Crystal, Symmetry, Case, lab value, Functional, Remark, Theoretical E_g [eV]
FeSc₃C₄ (100), "Immm, #71", 5.0 Å thin film, "bulk FeSc3C4 (Immm): band gap 0 eV (a metal, no gap)", HISS, -, 0.00
CaYAgTe3, Cmcm, -, -, HSE06, -, 1.39
TlZnCsF₄, "Fmm2, #42", -, -, r²SCAN+D3(BJ), -, 4.58
NiIr₂Ge₄ (110), "C2/m, #12", 10.1 Å thin film, -, HISS, -, 0.00
ThLi₂K₂S₄ (010), "C2/m, #12", 4.1 Å thin film, -, HSE06, -, 3.66
Hf2Sn2PtSe10, Cm, "sheet, 2 layers", -, r²SCAN+rVV10, -, 1.06
YbLiO₂, -, "slab model of the (001) surface, roughly 7 Å in thickness, outermost Yb sites occupied by Fe", -, HSE06, doubtful, 2.15
CoMo₂W₂, "P1, #1", -, -, BEEF-vdW, -, 0.00
MnZrGe₂ (101), "P4/nmm, #129", 10.4 Å thin film, -, r²SCAN+rVV10, -, 0.00
Zn₂AgSc₄Mg (11-20), "R-3m, #166", 4.8 Å thin film, -, HSEsol, -, 0.00
Ba2CrO3F, P4/nmm, "(100) surface, 9.8 Å film", -, WC, doubtful: the gap is so narrow that the bands may be crossed or inverted, 0.11
PtTiZr₂S₈, "P2/m, #10", -, -, vdW-DF-cx, -, 0.43
Fe5O8, C2/m, "(110) surface, 14.3 Å film", -, HSE06, "doubtful: the run may have ended in a false, metastable or unconverged electronic or spin state", 0.00
AlIn₄P₃As₂, "Imm2, #44", -, -, GW (G0W0@HSE06), -, 1.56
Sn₂In₃PtSr₃, "P-62m, #189", -, -, LDA, -, 0.00
YSc2Ni3, P4/mmm, "(110) surface, 9.0 Å film", -, HSE06, -, 0.00